Computed values

Within DFT (r2SCAN), ZrBeB (zirconium beryllium boride) in #194 is found to have a ΔEf of -0.63 eV per atom.